Calculated properties

hydrogenated a-SiCN containing 21 atom % H (Si46N32C26H28 supercell), reaction Si-H + HCl → Si-Cl + H2 of one molecule with one Si-H bond, attack at Si bearing 1 H and 3 C, leaving H attached to 1 Si, at one 1.49 Å bond selected for a low-energy TS / transition-state theory on r2SCAN+rVV10 (remark: not checked against measurements; the glass is a bond-switching model; no tunnelling or back reaction) / log₁₀(k0/s⁻¹) at 25 °C, with the zero-point term absorbed into the prefactor k0 13.1 / log₁₀(k0/s⁻¹) at 400 °C, with the zero-point term absorbed into the prefactor k0 12.9 / log₁₀(k0/s⁻¹) at 900 °C, with the zero-point term absorbed into the prefactor k0 12.9
a-InGaZnO (In:Ga:Zn = 3:2:1), O atom (bonded to 1 In and 2 Ga at 1.84 to 2.06 Å), undefected host, quenched structure no. 6 / r2SCAN with semicore states (remark: such values missed their lab check; a learned potential made the glass) / ¹⁷O quadrupolar coupling constant C_Q 5.60 MHz
bare anatase TiO2(101), reaction Si2Cl6 → SiCl3* + SiCl3* (dissociative adsorption; SiCl3 = trichlorosilyl), 1.16 nm² cell / rev-vdW-DF2//r2SCAN+rVV10 (remark: not checked against measurements) / energy change on reactant adsorption (adsorbed minus separated) -0.68 eV / relative energy of the product (non-interacting reactants taken as zero) -0.70 eV / reaction energy referenced to the separated reactants, for the most favorable site found -0.82 eV
CO adsorbed on Mo(110) precovered with 6.2 I per nm², 1.12 nm² cell / optB88-vdW//rev-vdW-DF2 (remark: the same calculation in rev-vdW-DF2 missed its lab check on clean surfaces) / adsorption energy E_ads (negative = bound) -1.71 eV / change in E_ads with respect to the pristine surface (positive = less strongly bound) 0.20 eV
transition state of the gas-phase protolysis SiI2(CH3)(N(CH3)2) + HI → SiI3N(CH3)2 + CH4, on the S = 0 spin surface / ωB97X-D3(BJ) / abs(ν_imag) 243 1/cm / silicon–hydrogen interatomic distance for the additional bond joining the reactants 1.85 Å / Si-H Mayer bond order (extra bond between the reactants) 0.19 / sum of Hirshfeld charges on the atoms of the first reactant 0.38 e
adsorbate-free 4H-SiC(11-20), etch step COF2(g) → CO (on 1 C) + 2 F (each on 1 Si) (COF2 breaking its C-F bond), in-plane supercell area: 1.07 nm2 / rev-vdW-DF2//r2SCAN+rVV10 (remark: not checked against measurements) / energy of adsorption before the reaction step (negative if bound) -0.30 eV / energy change from the separated reactants to the product -4.73 eV
aqueous oxidation of the Si-H bond of Si-H on the dimer of a nine-atom cage cut from Si(100) and capped with H (a cluster model of silicon) by peracetic acid with HF, 3 explicit H2O added, c(etchant) = 1 mol/L, etchant parts already associated, alternative path other than the lowest, multistep oxidation / PBE0-D3(BJ)/SMD//B3LYP-D4 (remark: this method missed its lab check) / Gibbs free energy barrier at 25 °C (largest rise from the reactants or any preceding minimum) 118.0 kJ/mol
Ir(acac)3* → Ir(CH3C(O)CC(CH3)O)(acac)2* + H* step on iridium (211) bearing 5.5 adsorbed CH3 per nm², 1.82 nm² cell, acac: acetylacetonate / harmonic transition-state theory on rev-vdW-DF2 (remark: this method missed its lab check on clean surfaces' barriers; may be too fast, as any rise to the separated fragments isn't counted) / log10 of the forward rate coefficient in s⁻¹ at 200 °C 5.1 / log10 of the forward rate coefficient in s⁻¹ at 300 °C 6.5 / log10 of the forward rate coefficient in s⁻¹ at 400 °C 7.5
(0001)-oriented hexagonal La2O3 with a hydroxylated surface (OH coverage: 10.0 nm⁻²), band of the Hf-O stretch of O bonded to Hf and three La (mixed with the La-O stretch of O bonded to Hf and three La; one mode per cell) at the reacting site before the step O-HfCl3* + H2O → O-HfCl2(OH)* + HCl (earlier: HfCl4 binds at O-H and loses Cl as HCl), slab model with a cell area of 1.2 nm² / rev-vdW-DF2 (remark: not checked against measurements; one of several forms of this termination) / IR band intensity per simulation cell (electric field along the surface normal) 58 km/mol
hydroxylated α-cristobalite SiO2(101) (single silanols, 4.9 OH/nm²), band of the Si-O stretch of O bonded to Hf and Si (mixed with the rock of CH3 bonded to C; one mode per cell) at the reacting site after the step O-HfCl3* + iPrOH → O-HfCl2(OiPr)* + HCl (earlier: HfCl4 binds at O-H and loses Cl as HCl), slab model with a cell area of 1.6 nm² / rev-vdW-DF2 (remark: not checked against measurements; the product may have lower forms) / IR band intensity per simulation cell (electric field along the surface normal) 85 km/mol
the reaction Ta(CH3)2(NH2)Cl2* → Ta(CH3)(NH2)Cl2* + CH3* on N-terminated ε-TaN(10-11) / RPBE//rev-vdW-DF2 (remark: this method puts whole depositions too far uphill; a bond is so stretched that an adsorbate may be little more than its pieces) / reaction energy for separately adsorbed reactants and products -1.02 eV
a Si vacancy with added H near the interface of nitrided SiO2 on 4H-SiC(11-20), 2.2 Å into the 4H-SiC from interface 1 / HSE06 hybrid DFT (remark: one site in one model; the defect moves or rebonds away from this site; the passivant doesn't stay bonded at the defect; its rebonding leaves an atom further out short of a bond; its depth differs with its charge; not checked against measurements) / E_bind(H) w.r.t. H_i 6.8 Å into 4H-SiC, positive if bound, EF at VBM(4H-SiC) 1.51 eV
(-111)-oriented monoclinic ZrO2 with a bare surface, gain peak (mostly the C-H stretch of CH3 bonded to N; the lower in wavenumber of 2 such) in the infrared difference spectrum (after less before, reacting groups only, field normal to the surface, 20 cm-1 line width) of the step SiMe3(NMe2) → SiMe3* + NMe2*, slab model with a cell area of 1.3 nm² / r2SCAN+rVV10 (remark: such values missed their lab check in r2SCAN+rVV10; the product may have lower forms) / harmonic frequency 2765 1/cm
SiBCN (amorphous, 8 at% H, model formula Si28B24N54C8H10), reaction B-N + CH3OH → B-OCH3 + H-N of one molecule with one B-N bond, reaction at one typical bond 1.43 Å long, with 2 N and 1 C around the attacked boron and 2 B and 1 Si around the outgoing nitrogen, whose remaining bonds lie 107° and 120° from the reacting bond / PBE0-D3(BJ) on r2SCAN+rVV10 geometries (remark: the glass is a bond-switching model; this glass's gap and easiest reactions may be those of defects) / calculated supercell bandgap at the Γ point prior to insertion of the molecule 3.82 eV / calculated cell bandgap at the Γ point with the molecule adjacent, prior to reaction 3.84 eV
HCO on the cymene-covered Ru(0001) surface (0.6 cymene nm⁻²), 1.59 nm² cell, cymene: p-cymene / rev-vdW-DF2 (remark: an adsorbed state may be short-lived) / Bader charge on the adsorbate (net) -0.48 e / Δφ on adsorption -0.07 eV / highest harmonic vibrational frequency of the adsorbate 2823 1/cm
Si4O5N2 on Si(001), Si dangling bond (backed by three Si, a model of the Pb1 centre) with added CH3 near the interface, 1.1 Å into the Si from interface 2 / r2SCAN meta-GGA (remark: one site in one model; its depth differs with its charge; this method missed its lab check) / equilibrium C-H bond length, charge state 0 1.068 Å / harmonic C-H bond-stretching frequency, q = 0 3324 1/cm / anharmonic ν(C-H), q = 0 3216 1/cm / C-D stretch frequency in the harmonic approximation, charge state 0 2441 1/cm / C-D local vibrational mode (LVM) frequency with anharmonic correction, charge state 0 2382 1/cm
wurtzite AlN, defect pair of substitutional Hf on the Al site and substitutional Y on the Al site, charge 0, spin 1/2, about C1 symmetry, nucleus: Al with 4 N at 1.86 to 1.90 Å, 3.14 Å from the atom with the most spin / r2SCAN on HSE06 geometries / quadrupole coupling constant CQ(²⁷Al) -3.48 MHz / net spin within the atom's Voronoi cell 0.005 electrons
bixbyite In2O3 (Ia-3), Al on In's site next to Ga on In's site, charge +1, spin 1/2, on the In site with 6 O at a mean 2.18 Å and the In site with 6 O at a mean 2.19 Å, about C1 symmetry, nucleus: O with 1 Al at 1.96 Å and 2 In at 2.22 to 2.35 Å, with the most spin / r2SCAN on HSE06 geometries (remark: in a test radical the isotropic part was over 25% off the all-electron value) / isotropic ¹⁷O hyperfine constant A_iso -89.8 MHz / axial component of the ¹⁷O hyperfine tensor, (A∥ − A_iso)/2 -109 MHz
the aqueous cleavage of the Si-N bond of SiF3-N(SiH3)2 (a cluster model of silicon nitride) by HF with acetic acid, 3 further explicit waters, etchant at 1 mol/L, its parts already together, associative path / r2SCAN-D4/SMD//B3LYP-D4 (remark: this method missed its lab check; another of the molecules may react from a side branch more easily; ωB97M-V's Si-N barriers are far below those from measured etch rates) / Gibbs free energy barrier at 25 °C (largest rise from the reactants or any preceding minimum) 26.4 kJ/mol / base-10 logarithm of the per-bond Eyring rate in s⁻¹ at 25 °C and a pre-associated etchant concentration of 1 mol L⁻¹ 8.2
cubic C (Fd-3m), defect pair of B at a substitutional site and Ge at a substitutional site, charge 0, spin 1/2, about C3v symmetry, nucleus: C with 1 B at 1.54 Å and 3 C at 1.54 Å, 1.54 Å from the atom with the most spin, mean of 3 alike / r2SCAN on HSE06 geometries / net spin within the atom's Voronoi cell 0.032 electrons
the aqueous oxidation of the Ge-Si bond of Ge(SiH3)2(OH)-SiH3 (a cluster model of SiGe) by peracetic acid with HF, 3 further explicit waters, etchant at 1 mol/L, its parts already together, one-step oxidation / ωB97M-V/C-PCM//B3LYP-D4 (remark: this method missed its lab check; the change with temperature is unreliable; ωB97M-V's barriers for Ge and SiGe are far above those from measured etch rates) / base-10 logarithm of the per-bond Eyring rate in s⁻¹ at 80 °C and a pre-associated etchant concentration of 1 mol L⁻¹ 0.5
F/Si(100)-(2×1) (1 ML, one F per dimer atom), surface Si atom (bonded to F and 3 Si, and to O of the adsorbate; 1.4 Å below the adsorbate-free surface's top heavy atom) beside intact adsorbed AlMe2(OiPr), areal coverage of 0.85 per square nanometer / HSE06 ΔSCF on r2SCAN+rVV10 geometries (remark: its lab check passed, but had no case like this; at best metastable, as a reacted form is lower) / Si 2p3/2 BE (vs. E_vac of the adsorbate-free surface, one-point calibration to experiment) 107.36 eV / ΔEB(Si 2p3/2) relative to the substrate line 1.64 eV
5-layer stack of InSe in AbbA BccB CaaC BccB CaaC stacking, stacking notation starts at the bottom, capitals mark anions / r2SCAN+rVV10 (remark: not checked against measurements) / calculated band gap Eg 1.10 eV
monoclinic HfO2, defect pair of substitutional Sc on the Hf site and substitutional Ta on the Hf site, most favourable atomic arrangement for each defect charge / HSE06 hybrid DFT (remark: not checked against measurements) / change in defect formation energy at -1.5% volumetric strain under hydrostatic deformation, charge state 0 -75 meV / change in defect formation energy at +1.5% volumetric strain under hydrostatic deformation, charge state 0 73 meV / ΔE_form (-2% biaxial strain, (001) plane, q = 0) -158 meV / ΔE_form (+2% biaxial strain, (001) plane, q = 0) 118 meV / formation energy change ΔE_form of the defect in charge state 0 (uniaxial stress ∥ [100], -1% strain) -20 meV / formation energy change ΔE_form of the defect in charge state 0 (uniaxial stress ∥ [100], +1% strain) 20 meV